First-principles data

crystal; symmetry; method; spin-orbit-corrected cohesive energy E_coh [eV/atom]
Na2IrCuH6; P-3m1, no. 164; r2SCAN meta-GGA; 2.95
orthorhombic CaHfO3; Pnma; r2SCAN meta-GGA; 6.98
Zr2Fe2RhIrAl2; P-4m2, no. 115; r2SCAN meta-GGA; 5.53
perovskite-type copper(II) tantalate; Pmmm, no. 47; r2SCAN meta-GGA; 6.56
Rb2HfO2(OH)2; C2/m; r2SCAN meta-GGA; 4.79
C8H8Cl4N4Pt; Cmce; r2SCAN+rVV10; 4.57
C6H16Cl6HfN2S2; P21/c; r2SCAN+rVV10; 3.99
CaPt(PO4)2; P-3; r2SCAN meta-GGA; 5.21
MnOs2O8; P-1, no. 2; r2SCAN+rVV10; 5.10
Rb2HfO3; Cmcm, no. 63; r2SCAN meta-GGA; 5.37
MgTi2NiIr2Al2; P-4m2, no. 115; r2SCAN meta-GGA; 5.21
C10H14B2Cl4N2O4Pt; P-1, no. 2; r2SCAN+rVV10; 4.74
YZr2Ir3; P4/mmm, no. 123; r2SCAN meta-GGA; 6.61
K2Pt; Fm-3m, no. 225; r2SCAN meta-GGA; 2.24
Li2MgW2O8; P-1, no. 2; r2SCAN meta-GGA; 5.82
LaHfTaO6; P-31c, no. 163; r2SCAN meta-GGA; 7.39
TaO2(OH); P1; r2SCAN meta-GGA; 6.13
C2H10N2OS3W; P21/c, no. 14; r2SCAN+rVV10; 4.07
Mg2Pt3O8; R-3m, no. 166; r2SCAN meta-GGA; 4.56
Na5OsO4N; Cmcm, no. 63; r2SCAN meta-GGA; 3.97
Rb2TiW3O12; C2, no. 5; r2SCAN meta-GGA; 6.04
RuXeF7; P21/c, no. 14; r2SCAN+rVV10; 2.96
CaCrIrO6; P-31c; r2SCAN meta-GGA; 5.05
RbOsV2O8; C2/m, no. 12; r2SCAN meta-GGA; 5.50
PtPS; Pbcn, no. 60; r2SCAN+rVV10; 4.65
C14H10ClN3Pt; C2/c, no. 15; r2SCAN+rVV10; 5.27
Rb2Y2PtO6; C2/m, no. 12; r2SCAN meta-GGA; 5.24
Hf3Al2N; P4132, no. 213; r2SCAN meta-GGA; 5.92
Na2Ca2OsO6; C2/m, no. 12; r2SCAN meta-GGA; 4.95
C18H16N4Pt; C2/c; r2SCAN+rVV10; 5.15
Na3Ir(NO2)6; R-3m; r2SCAN meta-GGA; 4.05
AlOsO4; I41md, no. 109; r2SCAN meta-GGA; 5.81